compound, case, functional, remark, "In 3d5/2 binding energy (referenced to the vacuum level of the adsorbate-free surface, calibrated to one measured line) [eV]"
clean (110) surface of InP, "surface In atom (bonded to 3 P, and to C of the adsorbate; level with the adsorbate-free surface's top heavy atom) beside the adsorbed product of the step InMe3 → InMe2* + Me*, surface concentration Γ = 0.68 nm⁻²", PBEsol ΔSCF on r²SCAN+rVV10 geometries, "its lab check passed, but had no case like this; its calibration, in a metal, may not carry over; the product may have lower forms", 448.78
"(111) facet of In₂O₃ in the bixbyite structure, hydroxylated to 3.4 bridging OH per nm²", "In atom (in CH4InO; bonded to O and C, and to 2 O of the surface) of the adsorbed product of the step O-InMe2* + H2O → O-InMe(OH)* + CH4 (earlier: InMe3 binds at O-H and loses Me as CH4), surface concentration Γ = 0.56 nm⁻²", PBEsol ΔSCF on r²SCAN+rVV10 geometries, "its lab check passed, but had no case like this; its calibration, in a metal, may not carry over; the product may have lower forms", 449.21